{"compound": "CoSi2 (cobalt disilicide)", "space_group": "Fm-3m", "system": "cleavage along a (111) plane doped with S at Si sites, fluorite prototype, 2.05 S/nm² or 1 per 4 primitive cells in the plane, uncharged cell, cleavage between planes with d = 1.53 Å, Si outermost on both fracture surfaces", "method": "r2SCAN+rVV10 on r2SCAN geometries", "remark": "not checked against measurements", "change in the rigid work of separation per S atom (from the pure crystal's) [eV]": -1.86, "peak traction (in rigid separation, estimated at r2SCAN's peak opening) [GPa]": 27.5, "relative change in the peak traction (from the pure crystal's, estimated at r2SCAN's peak opening) [%]": -13.5}